- interstitial H in the SiO2/Ge(001) interface region, 4.2 Å on the Ge side of interface 2, coordinated by 2 Ge at charge +1 and by 1 Ge at charge -1: hybrid DFT (HSE06) (remark: one site in one model; its depth differs with its charge; this method missed its lab check; includes rebonding) ε_vert(-1→0) − EV(Ge) -0.03 eV, ionic relaxation energy in charge state 0 after a vertical transition from charge state -1 0.44 eV, mass-weighted atomic displacement on charge capture or emission, ΔQ (0/-1) 15.2 amu^½ Å
- interstitial H in the Al2O3/Ge(001) interface region, 2.2 Å into the amorphous Al2O3 from interface 2, the lower (001) face of Ge against Al2O3, bonded to 1 O at charge +1, bonded to 1 O at charge -1: hybrid DFT (HSE06) (remark: one site in one model; one charge is only metastable; the H stays a proton, with its electrons on the stack's own atoms; this method missed its lab check; includes rebonding) ε_vert(0→+1) − EV(Ge) -0.01 eV, ionic relaxation energy in charge state +1 after a vertical transition from charge state 0 1.04 eV, mass-weighted atomic displacement on charge capture or emission, ΔQ (+1/0) 9.8 amu^½ Å